Calculated properties

[a mean-field microkinetic model on RPBE//rev-vdW-DF2 (worse than guessing on published processes)] thermal ALD of Ni₂Al₃ on Al-terminated Ni₂Al₃(10-11) using NiCl₂ and then Al(CH₃)₃, doses: 10 Pa for 2 s then 100 Pa for 10 s, with 5 s purges (remark: this model missed its lab check; growth may be false or begin too cold, as the functionals may put it too far downhill; growth from the precursor alone may be false; saturation is unsure, as dense layers rebuild the surface; self-limited growth, off the film's composition, with solid C favoured): net number of Al atoms deposited per unit area per cycle at 200 °C = 0.00 atoms/nm², net number of Ni atoms deposited per unit area per cycle at 200 °C = 0.55 atoms/nm²
[a mean-field microkinetic model on RPBE//rev-vdW-DF2 (worse than guessing on published processes)] thermal ALD of CuAl on Al/Cu-terminated η2-CuAl(001) (axes b < c < a) from Cu(P(CH3)3)(acac), then Al(N(CH3)2)3, then H2, doses: 10 Pa for 2 s then 100 Pa for 10 s then 100 Pa for 10 s, with 5 s purges, acac: acetylacetonate (remark: this model missed its lab check; growth from the precursor alone may be false; the model has no sink for the precursor's carbon, so any that stays limits growth; saturation is unsure, as dense layers rebuild the surface; no growth of CuAl, with solid Al2O3 favoured; that may be false, as this functional puts deposition too far uphill; the co-reactant alone keeps depositing its own metal): net number of Al atoms deposited per unit area per cycle at 100 °C = 0.23 atoms/nm², net number of Cu atoms deposited per unit area per cycle at 100 °C = 0.025 atoms/nm²
[a mean-field microkinetic model on RPBE//rev-vdW-DF2 (worse than guessing on published processes)] three-step thermal ALD of TiAl on aluminum-terminated γ-phase TiAl(110) with TiF₄, Al(CH₃)₃ and H₂ dosed in that order, doses: 10 Pa for 2 s then 100 Pa for 10 s then 100 Pa for 10 s, with 5 s purges (remark: this model missed its lab check; saturation is unsure, as dense layers rebuild the surface; the cycles deposit an excess of the co-reactant's metal, with solid C favoured; the co-reactant alone keeps depositing its own metal; not yet steady): net number of Al atoms deposited per unit area per cycle at 400 °C = 1.6 atoms/nm², net number of Ti atoms deposited per unit area per cycle at 400 °C = 0.00 atoms/nm²
[a mean-field microkinetic model on optB88-vdW//rev-vdW-DF2 (worse than guessing on published processes)] thermal ALD of ZrAl3 on Al-terminated D023-ZrAl3(110) from ZrCl4, then Al(CH3CH(CH2)CH3)3, doses: 10 Pa for 2 s then 100 Pa for 10 s, with 5 s purges (remark: this model missed its lab check; the cycles deposit an excess of the co-reactant's metal, off the film's composition; the amount may depend on the film's assumed reach; the co-reactant alone keeps depositing its own metal): net number of Al atoms deposited per unit area per cycle at 300 °C = 720000 atoms/nm², net number of Zr atoms deposited per unit area per cycle at 300 °C = 5.2 atoms/nm², net number of Al atoms deposited per unit area per cycle at 400 °C = 7.2e+06 atoms/nm², net number of Zr atoms deposited per unit area per cycle at 400 °C = 6.3 atoms/nm²
[a mean-field microkinetic model on r2SCAN+rVV10//rev-vdW-DF2 (worse than guessing on published processes)] three-pulse thermal ALD process for CoAl with CoH(PF₃)₄ first, Al(CH₃)₃ second and H₂ third on Al- and Co-co-terminated CoAl(110), doses: 10 Pa for 2 s then 100 Pa for 10 s then 100 Pa for 10 s, with 5 s purges (remark: this model missed its lab check; growth from the precursor alone may be false; the slab's lower magnetic state isn't used; no growth of CoAl, with solid AlF3 favoured; that may be false, as this functional puts deposition too far uphill): net number of Al atoms deposited per unit area per cycle at 200 °C = 0.0060 atoms/nm²
[a mean-field microkinetic model on rev-vdW-DF2 (worse than guessing on published processes)] thermal ALD of CuAl2 on Al/Cu-terminated θ-CuAl2(101) from Cu(hfac)(vtms), then AlCl3, then H2, doses: 10 Pa for 2 s then 100 Pa for 10 s then 100 Pa for 10 s, with 5 s purges, hfac: hexafluoroacetylacetonate, vtms: vinyltrimethylsilane, SiC5H12 (remark: this model missed its lab check; the precursor already loosens a ligand as it lands; the model has no sink for the precursor's carbon, so any that stays limits growth; saturation is unsure, as dense layers rebuild the surface; no growth of CuAl2, with solid C favoured; that may be false, as this functional puts deposition too far uphill): net number of Al atoms deposited per unit area per cycle at 300 °C = 0.00 atoms/nm², net number of Cu atoms deposited per unit area per cycle at 300 °C = 0.0085 atoms/nm²
[a mean-field microkinetic model on r2SCAN+rVV10//rev-vdW-DF2 (worse than guessing on published processes)] thermal ALD, film: Al₃Sc, starting surface: Al₃Sc(111), mixed Al/Sc termination, pulse sequence: ScCl₃, Al(CH₃)₃, doses: 10 Pa for 2 s then 100 Pa for 10 s, with 5 s purges (remark: this model missed its lab check; saturation is unsure, as dense layers rebuild the surface; the cycles deposit an excess of the co-reactant's metal, with solid C favoured; the co-reactant alone keeps depositing its own metal; not yet steady): net number of Al atoms deposited per unit area per cycle at 400 °C = 4.5 atoms/nm²
[a mean-field microkinetic model on RPBE//rev-vdW-DF2 (worse than guessing on published processes)] thermal ALD of NiAl on Al-terminated NiAl(100) using Ni(CH₂CHCH₂)₂ and then AlH(CH₃)₂, doses: 10 Pa for 2 s then 100 Pa for 10 s, with 5 s purges (remark: this model missed its lab check; growth from the precursor alone may be false; the model has no sink for the precursor's carbon, so any that stays limits growth; saturation is unsure, as dense layers rebuild the surface; the cycles deposit an excess of the co-reactant's metal, with solid C favoured; the co-reactant alone keeps depositing its own metal; not yet steady): net number of Al atoms deposited per unit area per cycle at 400 °C = 61000 atoms/nm², net number of Ni atoms deposited per unit area per cycle at 400 °C = 0.032 atoms/nm²
[a mean-field microkinetic model on r2SCAN+rVV10//rev-vdW-DF2 (worse than guessing on published processes)] thermal ALD of Al3Ta on Al-terminated Al3Ta(110) from TaCp(CO)4, then Al(N(CH3)2)3, then H2, doses: 10 Pa for 2 s then 100 Pa for 10 s then 100 Pa for 10 s, with 5 s purges (remark: this model missed its lab check; the model has no sink for the precursor's carbon, so any that stays limits growth; no growth of Al3Ta, with solid C favoured; that may be false, as this functional puts deposition too far uphill): net number of Al atoms deposited per unit area per cycle at 100 °C = 0.00 atoms/nm², net number of Ta atoms deposited per unit area per cycle at 100 °C = 0.00 atoms/nm²